Computed values

Cl6 Cr1 K1 V1 (space group P3̄1c)
functional: r²SCAN+U+rVV10
separation of the two highest valence bands in the VBM spin channel: 0.00 eV
energy separation between the spin-up and spin-down valence-band maxima: 2.30 eV

C2 Mn1 O6 Zn1 (space group R3̄)
functional: r²SCAN+U
separation of the two highest valence bands in the VBM spin channel: 0.04 eV

Ce1 K3 La2 S6 (space group C2/m)
functional: r²SCAN+rVV10
separation of the two highest valence bands in the VBM spin channel: 2.06 eV
energy separation between the spin-up and spin-down valence-band maxima: 2.04 eV

Cs1 Fe1 O6 Os1 (space group P312)
functional: r²SCAN+U
separation of the two highest valence bands in the VBM spin channel: 0.00 eV